Formula & Space group & Functional & Remark & Energy of mixing from BaCuCrTe3 and BaCuCrS3 in the P21/m structure [meV/atom] \\
\hline
Ba$_2$Cu$_2$Cr$_2$Te$_5$S & Pm, no. 6 & SevenNet-0 (machine-learned potential) & doubtful: the cell and its end members may not have kept one structure & 20.85 \\